crystal & symmetry & case & method & result \\
\hline
BaCu2Si2O7 & Pnma & at 600 K & r2SCAN meta-GGA & lattice thermal conductivity 2.0 W/mK; isotope-pure lattice thermal conductivity (LTC) 2.0 W/mK; κ$_{ph}$ with boundary scattering for 100 nm grains 1.8 W/mK; thermal diffusivity α (lattice only) 0.70 mm²/s; isochoric volumetric heat capacity 2.83 MJ/(m³ K); heat-capacity-weighted anharmonic linewidth-to-frequency ratio in percent 3.6 \\
EuHfS$_3$ & Pnma, No. 62 & 600 K & r2SCAN meta-GGA & lattice thermal conductivity κ$_L$ in the a direction 1.4 W/mK; lattice contribution to the b-axis thermal conductivity 1.2 W/mK; κ$_L$,c 1.1 W/mK \\
NiSn(PO$_4$)$_2$ & P2$_1$/m, No. 11 & 600 K & r2SCAN+U & lattice thermal conductivity κ$_L$ in the a direction 3.8 W/mK; lattice contribution to the b-axis thermal conductivity 3.9 W/mK; κ$_L$,c 3.2 W/mK \\
monoclinic Y$_2$MoO$_6$ & - & 600 K & r2SCAN meta-GGA & lattice thermal conductivity κ$_L$ in the a direction 1.9 W/mK; lattice contribution to the b-axis thermal conductivity 1.7 W/mK; κ$_L$,c 2.2 W/mK \\